Calculated properties

Crystal, Space group, Case, Theory, Remark, Result
layered hexagonal (held flat) GaN with La on 16.7% of the cation sites, -, "clamped to the wurtzite phase's (0001) plane at -1% biaxial strain, one quasi-random Ga40La8N48 cell", HSE06 on r²SCAN+rVV10 geometries, this method missed its lab check, calculated energy band gap (counting any defect levels) 2.10 eV
wurtzite ZnO doped with 50% Mg on the cation sites, -, "(0001) film at +1% biaxial strain, one quasi-random Zn24Mg24O48 cell, lowest unconstrained path found for polarization reversal in 48 formula units", HSE06 on r²SCAN+rVV10 geometries, -, calculated energy band gap (at the transition state) 3.71 eV
"Pca2₁ HfO2 with 6.25% Sc on cation sites, compensated by vacancies on 1.56% of O sites", -, "(111) film at -1% biaxial strain, one quasi-random Hf30Sc2O63 cell", HSE06 on r²SCAN+rVV10 geometries, not checked against measurements, calculated energy band gap (counting any defect levels) 5.03 eV
antipolar orthorhombic Pbca ZrO2 with a germanium cation fraction of 18.8%, -, "stress-free, one quasi-random Zr26Ge6O64 cell", r²SCAN+rVV10, not checked against measurements, calculated energy band gap (counting any defect levels) 3.67 eV
SrTiO3 (perovskite), -, "(110) film at +0.5% biaxial strain, space group P1", r²SCAN+rVV10, not checked against measurements; its symmetry isn't settled, calculated energy band gap 2.37 eV
monoclinic (P21/c) Hf0.5Zr0.5O2 with La on 6.25% of the cation sites and compensating vacancies on 1.56% of the O sites, -, "clamped to the polar phase's (111) plane at +1% biaxial strain, in its own lowest orientation, one quasi-random Hf15Zr15La2O63 cell", HSE06 on r²SCAN+rVV10 geometries, not checked against measurements, calculated energy band gap (counting any defect levels) 5.03 eV
"scandium and tantalum co-doped o-HfO2 (Pbcn), dopant contents 3.12% Sc and 3.12% Ta of cation sites", -, "stress-free, one quasi-random Hf30ScTaO64 cell", HSE06 on r²SCAN+rVV10 geometries, not checked against measurements, calculated energy band gap (counting any defect levels) 5.96 eV
"Pca2₁ HfO2 with 6.25% Al on cation sites, compensated by vacancies on 1.56% of O sites", -, "clamped to the polar phase's (111) plane at +2% biaxial strain, in its own lowest orientation, one quasi-random Hf30Al2O63 cell", r²SCAN+rVV10, not checked against measurements, calculated energy band gap (counting any defect levels) 4.22 eV
Mg-Zr co-doped wurtzite AlN with 8.33% Mg and 8.33% Zr on the cation sites, -, "stress-free, one quasi-random Al40Mg4Zr4N48 cell", HSE06, this method missed its lab check, calculated energy band gap (counting any defect levels) 3.80 eV
SrTiO3 perovskite with 2 La on Sr sites and 1 strontium vacancy per 4 f.u., -, "lowest arrangement found, stress-free, space group Amm2", LDA, not checked against measurements, calculated energy band gap 2.21 eV
rutile-phase TiO2 containing 2 La in place of Ti and 1 vacant O site per 8 formula units, -, "lowest arrangement found, (110) film at -2% biaxial strain, space group P1", DD-PBE0 on r²SCAN+rVV10 geometries, not checked against measurements; the rutile cell is probably only metastable; the rutile cell is partly reconstructed; for one orientation of the dopants, calculated energy band gap 4.53 eV
"TiO2 in the rutile structure with Ti partially replaced by Ga and Ta (1 and 1, respectively, in 8 formula units)", -, "lowest arrangement found, stress-free, space group Cm", PBEsol, not checked against measurements, calculated energy band gap 2.00 eV
"Pca2₁ ZrO2 with 6.25% Mg on cation sites, compensated by vacancies on 3.12% of O sites", -, "stress-free, one quasi-random Zr30Mg2O62 cell, uniform polarization reversal with the polar and spacer layers swapping roles", HSE06 on r²SCAN+rVV10 geometries, -, calculated energy band gap (at the transition state) 5.23 eV
Ti-doped monoclinic Hf0.5Zr0.5O2 (P21/c) with 12.5% of cation sites substituted, -, "clamped to the polar phase's (001) plane at 0% biaxial strain, in its own lowest orientation, one quasi-random Hf14Zr14Ti4O64 cell", LDA, not checked against measurements, calculated energy band gap (counting any defect levels) 3.07 eV
"Pca2₁ Hf0.5Zr0.5O2 with 3.12% Ca on cation sites, compensated by vacancies on 1.56% of O sites", -, "(111) film at +3% biaxial strain, one quasi-random Zr16Hf15CaO63 cell, lowest unconstrained path found for polarization reversal in 32 formula units", HSE06 on r²SCAN+rVV10 geometries, the saddle is unconfirmed, calculated energy band gap (at the transition state) 5.60 eV
ZrO2 in the monoclinic P21/c phase with cation-site fractions of 6.25% Y and 3.12% Si and a compensating O-site vacancy fraction of 1.56%, -, "stress-free, one quasi-random Zr29Y2SiO63 cell", HSE06 on r²SCAN+rVV10 geometries, not checked against measurements, calculated energy band gap (counting any defect levels) 5.28 eV
wurtzite ZnO doped with 25% Ca on the cation sites, -, "stress-free, one quasi-random Zn36Ca12O48 cell", HSE06, this method missed its lab check, calculated energy band gap (counting any defect levels) 3.11 eV
Zr-substituted perovskite SrTiO3 (1 Zr on Ti sites per 4 formula units), -, "(001) film at +2% biaxial strain, space group P1", DD-PBE0 on r²SCAN+rVV10 geometries, not checked against measurements; for one orientation of the dopants, calculated energy band gap 4.32 eV
"Pca2₁ ZrO2 with 3.12% Sr on cation sites, compensated by vacancies on 1.56% of O sites", -, "(111) film at +3% biaxial strain, one quasi-random Zr31SrO63 cell, uniform polarization reversal with oxygen crossing the cation planes, through Pbcm", HSE06 on r²SCAN+rVV10 geometries, -, calculated energy band gap (at the transition state) 4.89 eV
"Pca2₁ Hf0.5Zr0.5O2 with 6.25% Ga on cation sites, compensated by vacancies on 1.56% of O sites", -, "clamped to the polar phase's (001) plane at +3% biaxial strain, in its own lowest orientation, one quasi-random Hf15Zr15Ga2O63 cell", HSE06 on r²SCAN+rVV10 geometries, not checked against measurements, calculated energy band gap (counting any defect levels) 5.07 eV
In-doped orthorhombic Pbcn HfO2 with 12.5% of cation sites doped and charge-compensating O vacancies on 3.12% of O sites, -, "stress-free, one quasi-random Hf28In4O62 cell", HSE06 on r²SCAN+rVV10 geometries, not checked against measurements, calculated energy band gap (counting any defect levels) 4.61 eV
Ba3Hf2O7, I4/mmm, -, DD-PBE0 on r²SCAN+rVV10 geometries, -, calculated energy band gap 5.66 eV
Mg-doped orthorhombic Pbcn HfO2 with 3.12% of cation sites doped and charge-compensating O vacancies on 1.56% of O sites, -, "clamped to the polar phase's (111) plane at +3% biaxial strain, in its own lowest orientation, one quasi-random Hf31MgO63 cell", r2SCAN, not checked against measurements, calculated energy band gap (counting any defect levels) 4.49 eV
"Zn-doped Al0.67Sc0.33N in the planar-constrained layered hexagonal phase (18.8% cation substitution, compensating vacancies at 6.25% of N sites)", -, "stress-free, one quasi-random Al23Sc16Zn9N45 cell", HSE06 on r²SCAN+rVV10 geometries, this method missed its lab check, calculated energy band gap (counting any defect levels) 1.89 eV
wurtzite GaN doped with 66.7% Sc on the cation sites, -, "stress-free, one quasi-random Sc32Ga16N48 cell, lowest unconstrained path found for polarization reversal in 48 formula units", HSE06 on r²SCAN+rVV10 geometries, -, calculated energy band gap (at the transition state) 2.32 eV
"anatase TiO2:La,Li (2 La replacing Ti, 2 interstitial Li, 8-formula-unit cell)", -, "lowest arrangement found, stress-free, space group P-1", DD-PBE0 on r²SCAN+rVV10 geometries, not checked against measurements; the anatase cell is partly reconstructed, calculated energy band gap 3.66 eV
"Ce-substituted Pca2₁ ZrO2, 6.25% of cation sites", -, "(001) film at -1% biaxial strain, one quasi-random Zr30Ce2O64 cell, uniform polarization reversal with oxygen crossing the cation planes, through Pbcm", HSE06 on r²SCAN+rVV10 geometries, -, calculated energy band gap (at the transition state) 4.03 eV
"layered hexagonal Al0.83Sc0.17N alloyed with Y (8.33% of the cation sublattice), flat layers imposed", -, "stress-free, one quasi-random Al36Sc8Y4N48 cell", HSE06 on r²SCAN+rVV10 geometries, this method missed its lab check, calculated energy band gap (counting any defect levels) 3.00 eV
wurtzite AlN with Gd on 8.33% of the cation sites, -, "(0001) film at -2% biaxial strain, one quasi-random Al44Gd4N48 cell, lowest unconstrained path found for polarization reversal in 48 formula units", HSE06 on r²SCAN+rVV10 geometries, 4f levels left out, calculated energy band gap (at the transition state) 4.52 eV
"vacancy-compensated Ca-doped zinc-blende Al0.75Sc0.25N (12.5% of cation sites substituted, 4.17% of N sites vacant)", -, "stress-free, one quasi-random Al30Sc12Ca6N46 cell", r2SCAN, the same calculation in HSE06 missed its lab check, calculated energy band gap (counting any defect levels) 1.89 eV
polar orthorhombic (Pca21) ZrO2 with La on 3.12% of the cation sites and Ta on 3.12% of the cation sites, -, "stress-free, one quasi-random Zr30LaTaO64 cell", HSE06 on r²SCAN+rVV10 geometries, not checked against measurements, calculated energy band gap (counting any defect levels) 5.23 eV
CaZrO3 (perovskite), -, "(001) film at +2% biaxial strain, space group P21/m", DD-PBE0 on r²SCAN+rVV10 geometries, not checked against measurements, calculated energy band gap 6.03 eV